Crystal  Case  Functional  Remark  Result
acetylacetone (enol) adsorbed on α-cristobalite SiO2(101) with 4.9 single silanols per nm²  non-dissociative adsorption, θ = 0.61 nm⁻²  r²SCAN+rVV10  -  shortest H-bond distance r(H···O), surface-donated 1.70 Å; maximum adsorption-induced C–O bond length change 0.015 Å
COS on a Si(100)-(2×1) slab whose dimers each hold one OH and one H, with all OH on the same side of the row  non-dissociative adsorption, θ = 0.85 nm⁻²  r²SCAN+rVV10  at best metastable, as a reacted form is lower in r2SCAN+rVV10  shortest H-bond distance r(H···O), surface-donated 2.15 Å; maximum adsorption-induced S–C bond length change -0.004 Å; maximum adsorption-induced C–O bond length change 0.003 Å
P(OEt)3 adsorbed on hydroxylated α-Al2O3(0001), with 15.3 bridging OH per nm²  non-dissociative adsorption, θ = 0.73 nm⁻²  r²SCAN+rVV10  -  shortest H-bond distance r(H···O), surface-donated 1.89 Å; maximum adsorption-induced P–O bond length change 0.022 Å; maximum adsorption-induced C–O bond length change 0.015 Å
iPrOH adsorbed on amorphous Si3N4 with 4.3 NH2 and 4.3 NH per nm²  non-dissociative adsorption, θ = 0.86 nm⁻²  r²SCAN+rVV10  one small patch, and a learned potential made the glass; the surface is metastable, as it has a lower form  closest H···N hydrogen-bonding contact, adsorbate O-H as donor 1.92 Å; maximum adsorption-induced O–H bond length change 0.026 Å